DFT results

[harmonic transition-state theory on optB88-vdW//rev-vdW-DF2] the reaction CHCHCHCHCHC* → CHCCHCHCHC* + H* on Pt(111) (remark: the same calculation in rev-vdW-DF2 missed its lab check on barriers): log10 of the forward rate coefficient in s⁻¹ at 200 °C = 6.8, log10 of the forward rate coefficient in s⁻¹ at 300 °C = 8.1, log10 of the forward rate coefficient in s⁻¹ at 400 °C = 9.0, log10 of the site-normalized backward rate constant in s⁻¹ at unit coverages, 300 °C = 4.3
[harmonic transition-state theory on rev-vdW-DF2] the reaction CH3OH* → CH3O* + H* on Rh(211) precovered with 1.7 hfac per nm², 1.78 nm² cell, hfac: hexafluoroacetylacetonate (remark: this method missed its lab check on clean surfaces' barriers; the layer has a lower arrangement that the search missed; the search may have missed a lower arrangement of the layer): log10 of the forward rate coefficient in s⁻¹ at 200 °C = 4.3, log10 of the forward rate coefficient in s⁻¹ at 300 °C = 5.8, log10 of the forward rate coefficient in s⁻¹ at 400 °C = 7.0, log10 of the site-normalized backward rate constant in s⁻¹ at unit coverages, 300 °C = 3.3
[harmonic transition-state theory on optB88-vdW//rev-vdW-DF2] CHCCCHCO(ads) → CHCCCHC(ads) + O(ads) on the Ir(100) surface (remark: the same calculation in rev-vdW-DF2 missed its lab check on barriers): log10 of the forward rate coefficient in s⁻¹ at 200 °C = 2.0, log10 of the forward rate coefficient in s⁻¹ at 300 °C = 3.8, log10 of the forward rate coefficient in s⁻¹ at 400 °C = 5.0, log10 of the site-normalized backward rate constant in s⁻¹ at unit coverages, 300 °C = 7.2
[harmonic transition-state theory on rev-vdW-DF2] O-O bond scission in adsorbed O2 to give 2 O* on Ru(0001) precovered by 5.9 Cl nm⁻², supercell area of 1.02 nm² (remark: this method missed its lab check on clean surfaces' barriers): log10 of the forward rate coefficient in s⁻¹ at 200 °C = 12.8, log10 of the forward rate coefficient in s⁻¹ at 300 °C = 12.9, log10 of the forward rate coefficient in s⁻¹ at 400 °C = 12.9, log10 of the site-normalized backward rate constant in s⁻¹ at unit coverages, 300 °C = -15.7